{"formula": "SrMg₅Pd₂", "sg": "Immm, orthorhombic", "xc": "r2SCAN", "cell parameter a [Å]": 4.321, "unit-cell parameter b [Å]": 8.168, "c-axis lattice parameter [Å]": 10.39, "mass density [g cm⁻³]": 3.823, "mean nearest-neighbour distance [Å]": 2.760, "mean separation ⟨d⟩ between magnesium and its 2 closest neighbors [Å]": 2.723}
{"formula": "K₄CuP₂S₈", "sg": "P1̄, triclinic", "xc": "r2SCAN", "remark": "doubtful", "direction-averaged hole mass m_h (harmonic mean) [m0]": 2.760}
{"formula": "TaWV₂Ge₂", "sg": "P4mm, tetragonal", "xc": "mBEEF", "electronic density of states near the Fermi level (within about 0.4 eV) [states/eV per atom]": 0.623}
{"formula": "IrGaS", "sg": "Pmn2₁, orthorhombic", "xc": "PBEsol", "V/N [Å^3/atom]": 15.9}
{"formula": "Sn₂S₃", "sg": "C2/m, monoclinic", "xc": "r²SCAN+rVV10", "mass density [g cm⁻³]": 4.612, "mean nearest-neighbour distance [Å]": 2.542, "cell parameter a [Å]": 15.58, "unit-cell parameter b [Å]": 3.781, "c-axis lattice parameter [Å]": 9.229, "β angle of the conventional unit cell [deg]": 117.9, "lab value": "Sn2S3 (ottemannite, Pnma): density = 4.806 g/cm³ (calculated from X-ray cell)"}
{"formula": "Cu₄As", "sg": "I4/m, tetragonal", "case": "uniaxial strain ∥ [110]: +1.2%", "xc": "PBEsol", "electronic density of states near the Fermi level (within about 0.2 eV) [states/eV per atom]": 0.301, "strain energy per atom [meV/atom]": 0.566, "uniaxial tensile stress (negative in compression) [GPa]": 1.150}
{"formula": "MoAu₈", "sg": "I4/mmm, tetragonal", "xc": "PET-OMat-S (machine-learned potential)", "elastic modulus C44 [GPa]": 26.46, "Poisson's ratio from the Hill-averaged bulk and shear moduli": 0.435, "speed of sound (longitudinal, polycrystalline) [km/s]": 3.034, "transverse sound velocity v_t of the polycrystalline aggregate [km/s]": 1.029, "Debye temperature (elastic) [K]": 133.4}
{"formula": "TiRuIrIn", "sg": "F4̄3m, cubic", "xc": "mBEEF", "V/N [Å^3/atom]": 15.2}
{"formula": "Ti₂VPt", "sg": "P4/mmm, tetragonal", "xc": "HSE06", "V/N [Å^3/atom]": 15.0}
{"formula": "ScGaAl₂N₄", "sg": "P3m1, trigonal", "case": "at a pressure of 3 GPa", "xc": "HSE06", "calculated E_g^dir [eV]": 4.396}
{"formula": "Ga₇P₂N₄Sb", "sg": "R3m, rhombohedral", "xc": "r²SCAN+rVV10", "electronic density of states near the Fermi level (within about 0.4 eV) [states/eV per atom]": 0.111}
{"formula": "CuSn₂Sb", "sg": "R3m, rhombohedral", "case": "using the AuSn₂Sb cell parameters", "xc": "r2SCAN", "product of resistivity and electron mean free path in the ab plane [10⁻¹⁶ Ω m²]": 14.59, "product of resistivity and electron mean free path along the c direction [10⁻¹⁶ Ω m²]": 10.76}
{"formula": "CaFe2Si2", "sg": "I4/mmm", "case": "+2% uniaxial strain along [100], other dimensions held", "xc": "PET-OMat-S (machine-learned potential)", "strain energy per atom [meV/atom]": 3.368, "uniaxial tensile stress (negative in compression) [GPa]": 3.521}
{"formula": "Mo2SbP", "sg": "Pmn21", "xc": "HSE06", "V/N [Å^3/atom]": 16.6}
{"formula": "Ti₄C₂GeZn", "sg": "P6̄m2, hexagonal", "xc": "SevenNet-l3i5 (machine-learned potential)", "elastic modulus C44 [GPa]": 66.35, "Poisson's ratio from the Hill-averaged bulk and shear moduli": 0.278, "speed of sound (longitudinal, polycrystalline) [km/s]": 6.459, "transverse sound velocity v_t of the polycrystalline aggregate [km/s]": 3.583, "Debye temperature (elastic) [K]": 497.8}
{"formula": "Ba₂AuCuAl₆", "sg": "R3̄m, rhombohedral", "xc": "HSE06", "V/N [Å^3/atom]": 23.6}